DFT results

PBE0-D3(BJ) on r2SCAN+rVV10 geometries run on hydrogenated amorphous carbon (a-C:H) with 36% H (modelled as C96H54), reaction C=C + HBr → C(Br)-CH of one molecule with one C=C bond, at one 1.32 Å bond picked as typical, with the attacked C bonded to 3 C, and the double bond's other C to 3 C at angles of 116° and 126° to the bond (remark: the same calculation in r2SCAN+rVV10 missed its lab check on reaction energies; the glass is a bond-switching model) finished: reaction energy (from the free gas and the empty glass, negative if favourable) = 1.76 eV
rev-vdW-DF2//r2SCAN+rVV10 run on Si(100)-(2×1), with one Cl on each dimer atom, etch step (*O)(*Si)(*SiCl)SiCl + Cl(g) → Si-Cl-Si, with the radical bridging the two atoms whose bond has parted (Cl• breaking the Si-Si dimer bond; O inserted in one of its back bonds), 1.18 nm² cell (remark: not checked against measurements; its electronic state is in doubt; without the halogen atom's spin-orbit coupling) finished: reaction energy (from the separated reactants to the product) = -1.61 eV
r2SCAN+rVV10 run on bare TiN(100), reaction SiCl3* → SiCl2* + Cl* (further dissociation; following Si2Cl6 → SiCl3* + SiCl3*; the grafted Si is bonded to no atom of the surface; SiCl3 = trichlorosilyl), 1.16 nm² cell (remark: not checked against measurements; its electronic state is in doubt) finished: reaction energy = -0.02 eV
RPBE//rev-vdW-DF2 run on reaction Al(acac)Cl* → Al(acac)* + Cl* on Al-terminated NiAl(100), acac: acetylacetonate (remark: this method puts whole depositions too far uphill) finished: reaction energy (each species adsorbed separately) = 0.53 eV
rev-vdW-DF2 run on elementary step SiCH3* + * → CH3* + Si* on Pt(111) (remark: not checked against measurements) finished: reaction energy (each species adsorbed separately) = 0.67 eV
optB88-vdW//rev-vdW-DF2 run on reaction SiH2Cl2* → SiHCl2* + H* on Si-terminated MnP-type RhSi(011) (axes b < a < c) precovered with 4.4 PF3 per nm², in-plane cell area 1.58 nm² (remark: not checked against measurements) finished: reaction energy (each species adsorbed separately) = 0.03 eV
RPBE//rev-vdW-DF2 run on surface reaction CC(O)CCO_ads → CC(C)O_ads + CO_ads over Ir(100) (remark: not checked against measurements) finished: reaction energy (each species adsorbed separately) = -0.86 eV
r2SCAN+rVV10//rev-vdW-DF2 run on Al(CH3)2ClF* + ZrF3* → Zr(CH3)F3* + Al(CH3)ClF* on the Al-terminated (110) surface of D0₂₃ ZrAl3 (remark: this method puts whole depositions too far uphill) finished: reaction energy (each species adsorbed separately) = -0.90 eV
r2SCAN+rVV10//rev-vdW-DF2 run on the reaction Ru(cyclo[C(CH2CH2)CHCHCHCH])(EtCp)* → Ru(EtCp)* + cyclo[C(CH2CH2)CHCHCHCH]* on Al/Ru-terminated RuAl(110) (remark: this method puts whole depositions too far uphill; an adsorbate's ring lies on the surface, and has nearly left its metal; the slab's lower magnetic state isn't used) finished: reaction energy (each species adsorbed separately) = -0.70 eV
RPBE//rev-vdW-DF2 run on reaction SiF* → F* + Si* on Si-terminated ZrSi2(021) (axes c < a < b) (remark: not checked against measurements) finished: reaction energy (each species adsorbed separately) = 0.17 eV
rev-vdW-DF2 run on reaction Cu(dmap)2* → Cu(CH3N(CH3)CH2CH(CH2)O)(dmap)* + H* on Al-terminated θ-CuAl2(001), dmap: 1-dimethylamino-2-propoxide (remark: this method puts whole depositions too far uphill; a bond is so stretched that an adsorbate may be little more than its pieces) finished: reaction energy (each species adsorbed separately) = 0.62 eV
rev-vdW-DF2 run on reaction Mo(N(CH3)2)2* → Mo(N(CH3)2)* + N(CH3)2* on Mo/Si-terminated tetragonal MoSi2(110) (remark: this method puts whole depositions too far uphill) finished: reaction energy (each species adsorbed separately) = 0.97 eV
rev-vdW-DF2 run on elementary step CHF2* + * → CF2* + H* on Rh(100) (remark: not checked against measurements) finished: reaction energy (each species adsorbed separately) = -0.55 eV
ωB97M-V//r2SCAN+rVV10 run on amorphous SiO2 with an OH coverage of 4.1 nm⁻², etch step (*O)3Si(OH) + HF(g) + NH3(g) → (*O)2SiF(OH) + *OH + NH3(g) (HF breaking the Si-O back bond, with NH3 as the proton's relay), Si site, starting Si-O bonds (Å): 1.59, 1.61, 1.64, 1.65, cell 1.45 nm² (remark: not checked against measurements; one patch of a glass that a learned potential made; one site of one small amorphous model; the surface is metastable, as it has a lower form) finished: reaction energy (from the separated reactants to the separated products) = -1.29 eV, reaction energy (from the separated reactants to the separated products, at the best site found) = -1.39 eV, reaction energy (from the separated reactants to the adsorbed products, before desorption) = -2.10 eV, desorption energy of the gaseous product = 0.81 eV
r2SCAN+rVV10//rev-vdW-DF2 run on elementary step Ni(CO)2* → Ni(CO)* + CO* over the Si termination of NiSi2(111) in the presence of preadsorbed nickel (15.6 atoms/nm²), in-plane cell area 1.15 nm² (remark: this method puts whole depositions too far uphill) finished: reaction energy (each species adsorbed separately) = 0.15 eV
r2SCAN+rVV10//rev-vdW-DF2 run on the reaction C6H6* → cyclo[CCHCHCHCHCH]* + H* on Si-terminated Mo5Si3(110) (remark: not checked against measurements) finished: reaction energy (each species adsorbed separately) = -0.28 eV
HSE06-D3(BJ)//r2SCAN+rVV10 run on diamond(100)-(2×1), with one H on each dimer atom, etch step (*C)2(*CH)CH + I(g) → (*C)2(*CH)C• + HI(g) (I• taking H), 1.01 nm² cell (remark: not checked against measurements; without the halogen atom's spin-orbit coupling) finished: reaction energy (from the separated reactants to the separated products) = 1.26 eV
HSE06-D3(BJ)//r2SCAN+rVV10 run on fluorinated β-Ga2O3(010), with 11.6 F per nm², ligand transfer F* + TiCl4 → Cl* + TiFCl3, which hands Cl to a top Ga atom (originally bonded to 3 F and 2 O; already with 2 Cl in place of as many F), 1.37 nm² cell (remark: not checked against measurements; the ligand ends on another atom; the surface is metastable, as it has a lower form) finished: reaction energy (from the most strongly bound state found to the separated products) = 1.30 eV
r2SCAN+rVV10//rev-vdW-DF2 run on elementary step BH3* + I* ⟶ BH2* + HI* on I-precovered Mo(110) at 6.2 I per nm², in-plane cell area 1.12 nm² (remark: not checked against measurements) finished: reaction energy (each species adsorbed separately) = 1.88 eV
optB88-vdW//rev-vdW-DF2 run on reaction SiN(CH3)2* + H* → HN(CH3)2* + Si* on Sc/Si-terminated ScSi(010) (axes c < a < b) (remark: not checked against measurements) finished: reaction energy (each species adsorbed separately) = -0.03 eV
r2SCAN+rVV10 run on bare Ru(10-10) surface, etch step SF6(g) → 2 F (each on 2 Ru) + SF4 (on 1 Ru), where the SF4 is held only through its F, with no bond from its S to the surface (SF6 breaking its S-F bond), surface area of 0.92 nm² per cell (remark: not checked against measurements; r2SCAN+rVV10's magnetism here may be an artefact) finished: reaction energy (from the separated reactants to the product) = -3.28 eV
RPBE//rev-vdW-DF2 run on adsorbed Si2H6 reacting with adsorbed Cl to give adsorbed SiH3SiH2 plus adsorbed HCl on the Si-terminated (111) surface of CoSi2 precovered with 9.0 Cl per nm², in-plane cell area 1.12 nm² (remark: not checked against measurements; the surface itself rearranges; the layer rearranges into a higher form than its reference, and a lower one may exist; an adsorbed state may be short-lived; may include a further rebuilding of the surface) finished: reaction energy (each species adsorbed separately) = 1.69 eV
rev-vdW-DF2 on r2SCAN+rVV10 geometries run on B/P co-doped amorphous silica (3 B and 2 P per 14 Si, Si28B6P4O75 supercell), reaction P-O + HCl → P-Cl + H-O of one molecule with one P-O bond, lowest-lying among such bonds considered (remark: the same calculation in r2SCAN+rVV10 missed its lab check on reaction energies; the glass is a bond-switching model) finished: reaction energy (from the free gas and the empty glass, negative if favourable) = -0.10 eV
r2SCAN on r2SCAN+rVV10 geometries run on Si22C22O33H66 model of organosilicate glass (SiCOH) with a methyl-to-silicon ratio of 1, reaction Si-O + CH3OH → Si-OCH3 + H-O of one molecule with one Si-O bond, 3 typical bonds, averaged (remark: the same calculation in r2SCAN+rVV10 missed its lab check on reaction energies; the glass is a bond-switching model) finished: reaction energy (from the free gas and the empty glass, negative if favourable) = 0.46 eV
HSE06-D3(BJ)//r2SCAN+rVV10 run on H/Ge(110) surface, H-covered everywhere but the reaction site, reaction SiH2CH3* + H* → SiH2* + CH4(g) (elimination from an adsorbed fragment; the group's CH3 leaves with the other site's H) at two bonded surface atoms (Ge-SiH2CH3 and Ge-H), A = 1.36 nm² per surface cell (remark: not checked against measurements) finished: reaction energy (to the separated products, at the best site found) = 1.43 eV
ωB97M-V//r2SCAN+rVV10 run on otherwise clean InP(110), reaction H* + H* → H2(g) (recombinative desorption) at two bonded surface atoms (In-H and P-H), 1.47 nm² cell (remark: not checked against measurements) finished: reaction energy (to the separated products) = 0.38 eV, reaction energy (to the adsorbed products, before desorption) = 0.25 eV, desorption energy of the gaseous product = 0.12 eV
RPBE//r2SCAN+rVV10 run on GaN(0001), with OH on three in four of the top Ga atoms and H2O on the rest, etch step *Ga + *OH + HBr(g) → *Ga-Br + H2O(g) (HBr turning OH into H2O), 1.05 nm² cell (remark: not checked against measurements; other bonds change too; the polar slab has an unscreened field; the surface is metastable, as it has a lower form) finished: reaction energy (from the separated reactants to the separated products) = -0.22 eV, reaction energy (from the separated reactants to the adsorbed products, before desorption) = 0.40 eV
rev-vdW-DF2 run on reaction Hf(N(CH3)2)2(Cp)* → Hf(N(CH3)2)2* + (Cp)* on Si-terminated HfSi(210) (axes b < c < a) (remark: this method puts whole depositions too far uphill) finished: reaction energy (each species adsorbed separately) = 0.79 eV
r2SCAN+rVV10//rev-vdW-DF2 run on reaction Al(dmap)(CH3)2* → Al(CH3)2* + dmap* on Cu(111), dmap: 1-dimethylamino-2-propoxide (remark: this method puts whole depositions too far uphill) finished: reaction energy (each species adsorbed separately) = 0.60 eV
rev-vdW-DF2 on r2SCAN+rVV10 geometries run on a-GeSe2, reaction Se-Se + HBr → Se-Br + H-Se of one molecule with one Se-Se bond, representative 2.34 Å Se–Se bond, attacked Se with 1 Se + 1 Ge neighbours, leaving Se with 1 Se + 1 Ge at 102° to the bond (remark: the same calculation in r2SCAN+rVV10 missed its lab check on reaction energies; a learned potential made the glass; the attacked bond doesn't fully break) finished: reaction energy (from the free gas and the empty glass, negative if favourable) = 0.14 eV
RPBE//r2SCAN+rVV10 run on (100)-(2×1) Si0.5Ge0.5 with one F on each dimer atom, etch step (*Si)GeF3 + F(g) → *Si• + GeF4(g) (F• breaking the last Ge-Si back bond, from the Ge side; once the site has reacted with 2 F2), at a site where one Ge atom starts bonded to F at 1.70, F at 1.75, F at 1.75, F at 2.28, Si at 2.37 Å, 1.22 nm² cell (remark: not checked against measurements; one random arrangement of the alloy) finished: reaction energy (from the separated reactants to the separated products) = -3.70 eV
optB88-vdW//rev-vdW-DF2 run on dissociation of adsorbed HfH(NH)Cl into adsorbed HfH(NH) and Cl on the Hf/N-terminated HfN(100) surface (remark: this method puts whole depositions too far uphill) finished: reaction energy (each species adsorbed separately) = 0.48 eV